methylated amorphous SiO2 (a model of SiOCH), with 2.8 Si-CH3 and 1.4 OH per nm², H2 adsorbed on a full inhibitor layer of HCOOH (bound by HCOOH + OH* → CHO2* + H2O; 1.4 per nm²), 1.45 nm² cell; transition-state theory on HSE06-D3(BJ)//r2SCAN+rVV10 (remark: r2SCAN+rVV10 missed its lab check on layers' densities and losses; one patch of a glass that a learned potential made; the slab may have a lower form); Arrhenius E$_{des}$ for intact molecular desorption at 250 °C 0.02 eV; log10[k$_{des}$,mol (s⁻¹)] at 150 °C 11.9; log10[k$_{des}$,mol (s⁻¹)] at 250 °C 12.0; log10[k$_{des}$,mol (s⁻¹)] at 350 °C 12.0; log10[k$_{des}$,mol (s⁻¹)] at 450 °C 12.0
amorphous In-Ga-Zn oxide (In:Ga:Zn = 10:1:1), O atom (bonded to 2 In and 1 Ga; 2.76 Å from the defect) at an O vacancy holding one H (charge +1; as H on metal; the missing O was bonded to 3 In and 1 Zn; nearest metals In at 2.1 Å, In at 2.2 Å, Zn at 2.4 Å, In at 2.8 Å and In at 3.4 Å); LAK on r2SCAN geometries (remark: such values missed their lab check; a learned potential made the glass); ¹⁷O quadrupole coupling C_Q (eQV_zz/h) 4.03 MHz
K (single atom) / free-standing 1L h-BN with tetravacancy (1 N + 3 adjacent atoms missing), at its adsorption site; r2SCAN+rVV10; QTAIM charge of K 0.88 e; Hirshfeld atomic spin moment, K 0.00 Bohr magnetons; net spin magnetization 1 Bohr magnetons; r$_{min}$(K–N) 2.75 Å; r$_{min}$(K–B) 3.06 Å
Os$_{8}$Y$_{3}$B$_{6}$ [Fmmm], r²SCAN geometry, a < b < c setting; r²SCAN; ρ₀λ product along a (constant mean free path approximation) 15.1 ×10⁻¹⁶ Ω m²; ρ₀λ product along b (constant mean free path approximation) 17.1 ×10⁻¹⁶ Ω m²; resistivity–mean free path product for transport along c, constant-λ approximation 15.1 ×10⁻¹⁶ Ω m²; ρλ product (constant mean free path, from the direction-averaged conductivity) 15.7 ×10⁻¹⁶ Ω m²
decomposition of surface-bound CH$_{3}$CCCCH$_{3}$ to surface-bound CH$_{3}$CC and CH$_{3}$C on aluminum-terminated RuAl(100); harmonic transition-state theory on RPBE//rev-vdW-DF2 (remark: the saddle has no imaginary mode on a rigid slab); base-10 logarithm of the forward reaction rate constant in s⁻¹ at 200 °C -3.5; base-10 logarithm of the forward reaction rate constant in s⁻¹ at 300 °C -0.7; base-10 logarithm of the forward reaction rate constant in s⁻¹ at 400 °C 1.2; log10 of the reverse rate constant in s⁻¹ at 300 °C, per site at unit coverages 9.6
amorphous TiO2 with 4.1 OH per nm², reaction O-H* + Ru(C6H6)(chd) → O-Ru(chd)(C6H6·H)* (Ru(C6H6)(chd) = (benzene)(1,3-cyclohexadiene)ruthenium), 1.46 nm² cell, gas at 10 Pa; transition-state theory on optB88-vdW//r2SCAN+rVV10 (remark: r2SCAN+rVV10 missed its lab check on sticking probabilities; a lower path may exist; one patch of a glass that a learned potential made; the product can fall back, so it assumes a further step that takes 1 s; with estimated vibrations); lg(r$_{net}$ / s⁻¹) per site, competing pathways excluded, T = 150 °C -3.3; lg(r$_{net}$ / s⁻¹) per site, competing pathways excluded, T = 250 °C -5.3; lg(r$_{net}$ / s⁻¹) per site, competing pathways excluded, T = 350 °C -7.0; lg(r$_{net}$ / s⁻¹) per site, competing pathways excluded, T = 450 °C -8.2
rhodium–mercury neutral-atom pair in isolation, lowest-energy electronic solution found, head-on encounter, energy as E$_{CM}$; scalar-relativistic ωB97M-V (remark: not checked against measurements); distance of closest approach at 1 eV 2.126 Å; distance of closest approach at 3 eV 1.994 Å; distance of closest approach at 10 eV 1.771 Å; distance of closest approach at 30 eV 1.529 Å; distance of closest approach at 100 eV 1.244 Å; distance of closest approach at 300 eV 0.989 Å
Si0.5Ge0.5(100)-(2×1), with one H on each dimer atom, reaction Ge-H* + Ge2H6 → Ge-GeH2(GeH3)* + H2, 1.22 nm² cell, gas at 10 Pa; transition-state theory on HSE06-D3(BJ)//r2SCAN+rVV10 (remark: r2SCAN+rVV10 missed its lab check on sticking probabilities; a lower path may exist; one random arrangement of the alloy); Arrhenius activation energy of the reaction from the adsorbed state at 250 °C 1.92 eV; log10 k$_{fwd}$ (k$_{fwd}$ in s⁻¹, adsorbed reactant) at 250 °C -6.1; log10(k_−1/s⁻¹) for the reverse step at 250 °C -11.2; log10 of the reactive uptake coefficient at 250 °C -17.5
the reaction Al(acac)(CH3)2* → Al(acac)(CH3)* + CH3* on Al/Ir-terminated IrAl(110), acac: acetylacetonate; RPBE//rev-vdW-DF2 (remark: this method puts whole depositions too far uphill; a bond is so stretched that an adsorbate may be little more than its pieces); energy of reaction with all species adsorbed separately -0.76 eV
the gas-phase reaction SeH(NCO) → SeH + NCO; a collision-limit estimate on CCSD(T)//PBE0-D3(BJ) (remark: not checked against measurements); log10 of the upper limit to the high-pressure-limit rate constant (s⁻¹) at 200 °C -9.6; log10 of the upper limit to the high-pressure-limit rate constant (s⁻¹) at 300 °C -5.0; log10 of the upper limit to the high-pressure-limit rate constant (s⁻¹) at 400 °C -1.7
wurtzite AlN co-doped with B (4.17% of cation sites) and Y (4.17% of cation sites), relaxed lattice parameters and positions (zero stress), one Al$_{44}$B$_{2}$Y$_{2}$N$_{48}$ SQS, no configurational averaging; GGA-PBEsol (remark: the same calculation in r2SCAN+rVV10 missed its lab check); thickness coupling coefficient kt² 7.8 %
AlNi [Pm$\bar{3}$m], vacancy-assisted Ti migration, substitutional on the Ni site, paired with V_Ni; PBEsol on r2SCAN geometries (remark: not checked against measurements); binding energy of the solute–vacancy pair (positive values mean binding) 0.18 eV
wurtzite AlN [P63mc], Ag on Al's site, charge -2; GGA-PBEsol (remark: from a small supercell, whose images affect the defect strongly); on-site force constant of Ag along the softest direction 6.4 eV/Å²; Ag self-force constant in the principal direction of intermediate stiffness 6.4 eV/Å²; maximum principal value of the onsite force-constant tensor Φ$_{ii}$ of the silver atom 8.2 eV/Å²
an isolated pair of neutral Be and Au atoms, lowest electronic state found, relative to the separate atoms; scalar-relativistic MP2 (remark: not checked against measurements); potential energy of interaction with the atoms 0.45 Å apart 703.6 eV; potential energy of interaction with the atoms 0.5 Å apart 517.1 eV; potential energy of interaction with the atoms 0.6 Å apart 296.6 eV; potential energy of interaction with the atoms 0.7 Å apart 179.0 eV; potential energy of interaction with the atoms 0.8 Å apart 110.0 eV; potential energy of interaction with the atoms 0.9 Å apart 66.96 eV
amorphous InGaZnO4 (cooled at 270 K/ps), O atom (of a hydroxyl; neighbours In at 2.10 Å (which has 6 O), In at 2.13 Å (5 O); H at 0.977 Å; 0.98 Å from the defect) at an O vacancy holding two H (charge +2; as one H on metal and a hydroxyl; the missing O was bonded to 3 Zn; nearest metals Zn at 1.8 Å, Zn at 2.2 Å, Zn at 2.5 Å, Zn at 3.2 Å and In at 3.7 Å); r²SCAN (remark: not checked against measurements; a learned potential made the glass; without the cell's charged background, about 0.2 eV higher per unit of positive charge; with the core hole its sign may differ); ΔE$_{B}$(O 1s, initial state) with respect to the pristine-film O average 0.72 eV; initial-state ΔBE(O 1s) vs. the same atom without the defect 1.08 eV
amorphous Ga2O3, O atom (bonded to 3 Ga; 3.02 Å from the defect) at an O vacancy holding two H (charge +2; as one H on metal and a hydroxyl; the missing O was bonded to 3 Ga; nearest metals Ga at 1.8 Å, Ga at 1.8 Å, Ga at 2.6 Å, Ga at 3.1 Å and Ga at 3.5 Å); HSE06 on r2SCAN geometries (remark: such values missed their lab check; a learned potential made the glass); ¹⁷O quadrupole coupling C_Q (eQV_zz/h) 6.07 MHz